DFT results

1. a free-standing (112) film of 8 cation layers cut from tetragonal (P42/nmc) ZrO2, indexed on a 3.6 × 3.6 × 5.2 Å cell, with 1 × (O replaced by NH) on each face per 37 Å² cell: r2SCAN+rVV10 (remark: not checked against measurements) ⟨dM–OH⟩ for surface μ_2-OH 2.33 Å, Bader group charge averaged over surface OH species with 2-fold cation coordination -0.74 e